1. Sc4WRu5 (space group P4/mmm): HSE06 density of states within about 0.2 eV of the Fermi level 0.348 states/eV per atom
2. RhRu₄Sc₅ (space group P4/mmm, tetragonal): r²SCAN-L (remark: doubtful: it includes the strain energy of another functional's geometry) formation energy -0.66 eV/atom
3. RbSnCl₃ (rubidium tin trichloride) (space group P2₁/m, monoclinic): PBEsol volume 32.2 Å³/atom
4. ZrCo3Ni3Ge6 (space group P31m), neutral Co vacancy, 39-atom cell, from the pure elements: MACE-MPA-0 (machine-learned potential) formation energy 0.67 eV
5. ordered InP₀.₈Sb₀.₂ (space group Imm2, orthorhombic): mTASK calculated band gap 0.94 eV
6. CdSr₂TeO₆ (space group C2/m, monoclinic): PBEsol elastic Debye temperature 333.4 K
7. AlB₂N₃, oxygen replacing nitrogen (ON) in a sheet, 16.7% O: r²SCAN (remark: doubtful) ionization potential 4.10 eV
8. (100) AlNi₅Pt₆ surface (space group C2/m, monoclinic), 12.9 Å film: PBEsol mean distance to the nearest neighbour 2.576 Å, distance between the film's outermost nuclei 10.71 Å, shortest distance between two atoms 2.552 Å
9. (010) Ga₃NAsSb surface (space group Cm, monoclinic), 5.7 Å film: r²SCAN ionization potential 5.21 eV
10. ordered In₀.₅Al₀.₅P₀.₁₂₅As₀.₈₇₅ (space group R3m, rhombohedral), neutral aluminum vacancy (VAl) (site 3 of 4), 48-atom cell: r²SCAN mean outward shift of the defect site's first shell of neighbours -0.561 Å, largest shift of a host atom 2.126 Å
11. (010) baddeleyite-type titanium dioxide surface, 9.7 Å film: HSE06 electron affinity 1.74 eV [lab value: TiO2 (phase not stated): electron affinity 3.9 eV]
12. (001) Ir₂Si surface (space group Pnma, orthorhombic), 3.8 Å film: r²SCAN surface energy 2.33 J/m2
13. Co₂RhSc₃ (space group P4/mmm, tetragonal): vdW-DF (remark: doubtful: it includes the strain energy of another functional's geometry) formation energy -0.64 eV/atom
14. ScTe (space group P4/nmm), (110) surface, 14.1 Å film: PET-OMAD-S (machine-learned potential) surface energy 0.44 J/m2
15. LaYBiTe (space group R3m), (11-20) surface, 6.7 Å film: HSE06 calculated band gap 0.00 eV
16. AuNbZr₆ (space group C2/m, monoclinic): r²SCAN density of states within about 0.4 eV of the Fermi level 1.266 states/eV per atom
17. HfGeTe, film, in (100) orientation,, about 10 Å thick: HSEsol+SOC density of states within about 0.2 eV of the Fermi level 0.237 states/eV per atom
18. PtPd₇Ru (space group Imm2, orthorhombic): r²SCAN (remark: doubtful: the cells may be in different spin or electronic states, so their differences needn't come from the stated change) volume 15.0 Å³/atom
19. Sn2S3Se (space group Cm), sheet, 2 layers: r²SCAN (remark: doubtful) electron effective mass 0.38 m_e
20. Ac2NOCl (space group P3m1): LDA calculated widest gap near the Fermi level 1.578 eV, calculated gap between filled and empty levels 1.578 eV
21. cubic Y2O3 (space group Ia-3), In substituting for Y (site 1 of 2), 1 in 16: PBEsol substitution energy 5.30 eV
22. ordered Zn₀.₅Cd₂.₅BeS₂Te₂ (space group Cm, monoclinic): PBEsol hole mass (harmonic mean over directions) 0.255 m_e, energy of mixing from Cd3BeS2Te2 and Zn3BeS2Te2 in the Pm structure -8.803 meV/atom
23. ScGe (scandium monogermanide) (space group Pnma, orthorhombic), (001)-oriented surface, 10.8 Å film: PBEsol work function 3.77 eV
24. (112̄0) In₂AgNi₂ surface (space group P3m1, trigonal), 6.4 Å film: LDA (remark: doubtful: it includes the strain energy of another functional's geometry) surface energy 1.34 J/m2